Simulation summary

bare Ir(111), N atom (in C6H18N3Ti; bonded to 2 C and Ti) of the adsorbed product of the step Ti(NMe2)4 → Ti(NMe2)3* + NMe2*, coverage 0.98 per nm² by r²SCAN ΔSCF on r²SCAN+rVV10 geometries (remark: its lab check passed, but had no case like this; the product may have lower forms; the hole is probably overscreened in this small cell) → core-level N 1s binding energy (from the Fermi level, calibrated to one measured line) 397.79 eV
wurtzite zinc oxide (space group P63mc), fluorine-tin pair (F_O–Sn_Zn), ground-state structure at each charge state q by DFT-r2SCAN (remark: not checked against measurements) → relaxation volume (charge +1, Fermi level at the valence band top) 12.5 Å³, relaxation volume (charge +1, Fermi level at the conduction band bottom) 14.1 Å³, slope of the formation energy with tensile biaxial strain in the (001) plane (charge +1, Fermi level at the valence band top) -154 meV/%, slope of the formation energy with tensile strain under uniaxial stress along [100] (charge +1, Fermi level at the valence band top, minimum over orientations) -52 meV/%, slope of the formation energy with tensile strain under uniaxial stress along [100] (charge +1, Fermi level at the valence band top, maximum over orientations) -18 meV/%
aluminum fluoride, struck F lattice atom, α-AlF3, 2 Al neighbours, 176-atom supercell at 0 K, PKA direction ≈3° from [11-20], 39° from the closest bond direction, impact parameter 0.2 Å with the F atom 4.8 Å ahead by r²SCAN molecular dynamics (remark: not checked against measurements) → threshold displacement energy (for any lasting damage) 21.6 eV, threshold displacement energy (for a Frenkel pair, not necessarily of the struck atom) 21.6 eV
amorphous In-Zn oxide (In:Zn = 1:1), O atom (bonded to 3 In and 1 Zn; 3.04 Å from the defect) at an O vacancy holding one H (charge +1; as H on metal; the missing O was bonded to 1 In and 3 Zn; nearest metals Zn at 2.0 Å, In at 2.2 Å, Zn at 2.3 Å, In at 3.0 Å and Zn at 3.1 Å) by DFT-r2SCAN (remark: such values missed their lab check; a learned potential made the glass; includes a lasting rearrangement of the glass) → quadrupole coupling C_Q of ¹⁷O 3.49 MHz, field-gradient asymmetry η 0.28
amorphous In-Ga-Zn oxide (In:Ga:Zn = 4:1:1), In atom (bonded to 6 O; 3.22 Å from the defect) at an O vacancy holding two H (charge +2; as one H on metal and a hydroxyl; the missing O was bonded to 3 In and 1 Zn; nearest metals In at 2.1 Å, In at 2.3 Å, Zn at 2.3 Å, In at 2.6 Å and Ga at 3.3 Å) by LAK on r²SCAN geometries (remark: such values missed their lab check, which had only other elements; a learned potential made the glass; the sign means little, as η is near 1) → quadrupole coupling C_Q of ¹¹⁵In -239 MHz
titanium disilicide (space group Fddd), freestanding (010) thin film (t = 1.24 nm), j ∥ [10-1], 300 K, a < b < c setting, 18 layers of atoms, top and bottom cleaved 0.72 Å beyond the next Ti layer to expose Si, top covered with an ordered array of 4.9 O adatoms per nm² by PBEsol on rescaled r²SCAN geometries (remark: not checked against measurements) → ballistic conductance per width 6.58 G₀/nm, ballistic conductance per cross-sectional area 0.414 ×10¹⁵ S/m², ratio to the bulk's ballistic conductance per area 0.708, ratio to the bulk's conductivity (at the same constant relaxation time) 0.481, ratio to the clean film's ballistic conductance (along the same crystal direction) 0.899
amorphous indium-zinc oxide (1:2 In:Zn), In atom (bonded to 6 O; 3.78 Å from the defect) at interstitial H (charge -1; as a hydroxyl; nearest metals In at 2.4 Å, Zn at 2.5 Å, Zn at 2.5 Å, In at 2.6 Å and Zn at 3.4 Å) by LAK on r²SCAN geometries (remark: such values missed their lab check, which had only other elements; a learned potential made the glass; it may ionize in a larger cell; metals trap two of the electrons, and in HSE06 such forms are almost never as stable as charge +1) → quadrupole coupling C_Q of ¹¹⁵In 165 MHz
SiHF3* → SiHF2* + F* on Si-terminated ZrSi2(021) (c < a < b) by harmonic transition-state theory on RPBE//rev-vdW-DF2 (remark: DFT didn't follow the whole path) → log10 of the forward rate constant in s⁻¹ (200 °C) 1.7, log10 of the forward rate constant in s⁻¹ (300 °C) 3.3, log10 of the forward rate constant in s⁻¹ (400 °C) 4.4, log10 of the backward rate constant in s⁻¹ (300 °C, per site at unit coverages) 1.5, log10 of the reaction probability per collision from the gas (300 °C) -12.7
α-cristobalite SiO2(101) with 4.9 Q3 silanols per nm², etch step (*O)3SiF + HF(g) + HF(g) → (*O)2SiF2 + *OH + HF(g) (HF breaking the Si-O back bond, with a second HF as the proton's relay), surface unit cell of 1.63 nm² by HSE06-D3(BJ)//r²SCAN+rVV10 (remark: not checked against measurements; a better way to the gas may need less) → desorption energy of the gaseous product 0.35 eV
cyclo[CH2CH2CH2CH2CH] adsorbed on Al/Cu-terminated η2-CuAl(001) (axes b < c < a) by r²SCAN+rVV10//rev-vdW-DF2 (remark: the same calculation in rev-vdW-DF2 missed its lab check) → formation energy (against CH4(g) and H2(g)) 3.67 eV
wurtzite GaN (space group P63mc), Ta on Ga's site, charge +1, spin 1/2, about Cs symmetry, nucleus: Ga with 4 N at 1.94 to 1.98 Å, 3.28 Å from the atom with the most spin, mean of 2 alike by DFT-HSE06 (remark: rough, as it's sensitive to the k-mesh; the isotropic part lacks core polarization) → principal ⁶⁹Ga hyperfine value (smallest in size) 30.3 MHz, principal ⁶⁹Ga hyperfine value (middle in size) 31.2 MHz, principal ⁶⁹Ga hyperfine value (largest in size) 37.3 MHz
amorphous In-Ga-Zn oxide (In:Ga:Zn = 1:4:1), Ga atom (bonded to 4 O at 1.83 to 1.96 Å), defect-free, quenched sample 8 by r²SCAN with semicore states (remark: such values missed their lab check; a learned potential made the glass) → quadrupole coupling C_Q of ⁷¹Ga 26.5 MHz
4H-silicon carbide, carbon-chlorine pair (C_Si–Cl_C), C at the h site, Si at the k site, total moment 0 μB for q = +3 and 1 μB for q = +2, metastable geometry for q = +2 by DFT-r2SCAN (remark: this method missed its lab check) → transition level above valence band (+3/+2) 0.55 eV, transition level below conduction band (+3/+2) 2.06 eV
gaseous Ga(O)H, name: hydridooxogallium by binary-encounter-Bethe (BEB) theory on G0W0 levels//ωB97X-D3(BJ) (remark: not checked against measurements) → electron-impact ionization rate coefficient (Maxwellian electrons, kT = 2 eV) 1.7e-16 m³/s, electron-impact ionization rate coefficient (Maxwellian electrons, kT = 3 eV) 1.3e-15 m³/s, electron-impact ionization rate coefficient (Maxwellian electrons, kT = 5 eV) 8.1e-15 m³/s, electron-impact ionization rate coefficient (Maxwellian electrons, kT = 10 eV) 3.9e-14 m³/s
the gas-phase dissociative electron attachment e⁻ + Y(NH2)(NMe2)2 → Y(NMe2)2⁻ + NH2 by PBE0-D3(BJ)//ωB97X-D3(BJ) (remark: not checked against measurements) → thermochemical threshold energy at 0 K 3.37 eV
diamond cubic silicon, bismuth-sulfur pair (Bi_Si–S_Si), charge +1, C3v symmetry, atom: the defect's S, with 3 Si as neighbours by DFT-r2SCAN → on-site force constant (stiffest axis, with all other atoms held) 10.4 eV/Å², on-site force constant (middle axis, with all other atoms held) 10.3 eV/Å², on-site force constant (softest axis, with all other atoms held) 3.82 eV/Å²
zirconium (space group P63/mmc), vanadium diffusion by exchange with a vacancy, replacing zirconium, with a zirconium-site vacancy as its partner by PBEsol on r²SCAN geometries (remark: not checked against measurements) → migration barrier (within the (001) plane) 0.68 eV, upper bound on the migration barrier (in all three dimensions) 0.77 eV, top of the highest hop in which the guest moves (above the lowest guest-vacancy pair) 0.68 eV, solute-vacancy binding energy (positive if they attract) 0.03 eV
amorphous InGaZnO_x (In/Ga/Zn molar ratio 1/3/6), O atom (bonded to 1 In, 1 Ga and 2 Zn; 2.92 Å from the defect) at an O vacancy holding one H (charge -1; as H on metal; the missing O was bonded to 1 Ga and 3 Zn; nearest metals Ga at 1.8 Å, Zn at 2.0 Å, Zn at 2.0 Å, Zn at 2.6 Å and In at 3.3 Å) by HSE06 on r²SCAN geometries (remark: such values missed their lab check; a learned potential made the glass; it may ionize in a larger cell; metals trap two of the electrons, and in HSE06 such forms are almost never as stable as charge +1; the sign means little, as η is near 1) → quadrupole coupling C_Q of ¹⁷O 3.15 MHz
near-interfacial V_O defect with one H atom added, a-HfO2 on a-SiO2, model #2, 0.3 Å deep in a-HfO2, measured from interface 1 by DFT-r2SCAN (remark: one site in one model; the passivant doesn't stay bonded at the defect; an unsure charge correction; the same calculation in HSE06 missed its lab check) → transition level above valence band of amorphous HfO2 (+3/+1) 1.80 eV
aqueous cleavage of the P-O bond of PO(OH)2-OPO(OH)2 (a cluster model of phosphosilicate glass) by HF together with H3O⁺, reactants plus 3 explicit H2O, preformed etchant complex conc. 1 M, associative mechanism by ωB97M-V/SMD//B3LYP-D4 (remark: this method missed its lab check) → electronic energy of the first intermediate relative to the separated reactants (adduct) -28.1 kJ/mol
TiAlN2 (space group I41/amd), carbon trapped by the nitrogen vacancy, 3 Al and 3 Ti around the carbon atom by RPBE on rescaled r²SCAN geometries (remark: not checked against measurements) → binding energy of interstitial C to the vacancy (positive if they attract, without zero-point energy) 5.93 eV, binding energy of interstitial C to the vacancy (positive if they attract, with zero-point energy from r2SCAN) 5.95 eV
a shorted capacitor of polar (Pca21) ZrO2 (111) between Ru(0001) electrodes, 6 cation planes thick, hcp Ru strained to fit the film, abrupt single-domain model, polarization counted from cubic fluorite, polarized from bottom to top, with one O vacancy just above cation plane 1 from the bottom (by its place in the cubic fluorite), on a site that is threefold in the bulk, one per 46 Å², neutral cell, planes counted from the interface that the polarization points away from by r²SCAN+rVV10 (remark: not checked against measurements; the vacancy moved to another sort of site, and these values are for that one) → out-of-plane polar cation-anion offset in cation plane 1 0.16 Å, out-of-plane polar cation-anion offset in cation plane 2 0.19 Å, out-of-plane polar cation-anion offset in cation plane 3 0.19 Å, out-of-plane polar cation-anion offset in cation plane 4 0.19 Å, out-of-plane polar cation-anion offset in cation plane 5 0.19 Å, out-of-plane polar cation-anion offset in cation plane 6 0.24 Å
ordered In0.125Al0.875N (space group Cm), strontium replacing aluminum (Sr_Al), ordered alloy, Wyckoff position 2a, neighbors: 4 N, mean distance 1.91 Å, element-referenced chemical potentials Sr: -2.06 eV, Al: -3.06 eV by r²SCAN with HSE06 band edges (remark: not converged with the cell's size; not checked against measurements) → formation energy with Fermi level at valence band top (charge -1) 5.53 eV, formation energy with Fermi level in mid gap 3.27 eV
Ga on Si's site near the interface of pseudomorphic Si0.75Ge0.25 on Si(001), 2.0 Å into the Si from interface 1, at a site bonded to 4 Si by DFT-HSE06 (remark: one site in one model) → net spin moment (charge state -1) 0.00 μB, length of the Ga atom's shortest bond, to Si (charge state -1) 2.384 Å, intrinsic atomic orbital (IAO) charge of the Ga atom (charge state -1) -0.26 e